{"compound": "CdInAlTe4", "space_group": "I-4, no. 82", "system": "temperature: 900, bands: hse06, doping: 19", "method": "Boltzmann transport at a constant relaxation time (r2SCAN's bands fitted to HSE06's, with spin-orbit coupling)", "thermoelectric power from the band structure alone for 10¹⁹ electrons/cm³ at 900 K [μV K⁻¹]": -435, "m*_cond (10¹⁹ electrons/cm³, 900 K) [m_0]": 0.57, "n-type complexity factor N_v*K* at 900 K and n = 10¹⁹ cm⁻³": 2.3, "maximum n-type power factor at 900 K (τ = 10 fs) [μW/(cm K²)]": 41.0, "peak thermoelectric power factor (PF) for electrons along the most favorable axis at 900 K with a constant relaxation time of 10 fs [μW/(cm K²)]": 58.5, "best-to-worst-axis S²σ ratio at 900 K, at the electron concentration that maximises the best-axis S²σ": 8.4}
{"compound": "ScSb3Te6", "space_group": "R-3m", "system": "temperature: 900, bands: hse06, doping: 19", "method": "Boltzmann transport at a constant relaxation time (r2SCAN's bands fitted to HSE06's, with spin-orbit coupling)", "thermoelectric power from the band structure alone for 10¹⁹ electrons/cm³ at 900 K [μV K⁻¹]": -454, "m*_cond (10¹⁹ electrons/cm³, 900 K) [m_0]": 0.71, "n-type complexity factor N_v*K* at 900 K and n = 10¹⁹ cm⁻³": 2.3, "maximum n-type power factor at 900 K (τ = 10 fs) [μW/(cm K²)]": 36.9, "peak thermoelectric power factor (PF) for electrons along the most favorable axis at 900 K with a constant relaxation time of 10 fs [μW/(cm K²)]": 53.1, "best-to-worst-axis S²σ ratio at 900 K, at the electron concentration that maximises the best-axis S²σ": 10.5}
{"compound": "InGa2Te3", "space_group": "C2/m, no. 12", "system": "temperature: 900, bands: hse06, doping: 19", "method": "Boltzmann transport at a constant relaxation time (r2SCAN's bands fitted to HSE06's, with spin-orbit coupling)", "thermoelectric power from the band structure alone for 10¹⁹ electrons/cm³ at 900 K [μV K⁻¹]": -430, "m*_cond (10¹⁹ electrons/cm³, 900 K) [m_0]": 0.49, "n-type complexity factor N_v*K* at 900 K and n = 10¹⁹ cm⁻³": 2.6, "maximum n-type power factor at 900 K (τ = 10 fs) [μW/(cm K²)]": 47.4, "peak thermoelectric power factor (PF) for electrons along the most favorable axis at 900 K with a constant relaxation time of 10 fs [μW/(cm K²)]": 70.1, "best-to-worst-axis S²σ ratio at 900 K, at the electron concentration that maximises the best-axis S²σ": 2.6}
{"compound": "LiBO2", "space_group": "I-42d", "system": "temperature: 900, bands: hse06, doping: 19", "method": "Boltzmann transport at a constant relaxation time (r2SCAN's bands fitted to HSE06's, with spin-orbit coupling)", "thermoelectric power from the band structure alone for 10¹⁹ electrons/cm³ at 900 K [μV K⁻¹]": -356, "m*_cond (10¹⁹ electrons/cm³, 900 K) [m_0]": 0.54, "n-type complexity factor N_v*K* at 900 K and n = 10¹⁹ cm⁻³": 1.0, "maximum n-type power factor at 900 K (τ = 10 fs) [μW/(cm K²)]": 15.7, "peak thermoelectric power factor (PF) for electrons along the most favorable axis at 900 K with a constant relaxation time of 10 fs [μW/(cm K²)]": 17.9, "best-to-worst-axis S²σ ratio at 900 K, at the electron concentration that maximises the best-axis S²σ": 1.2}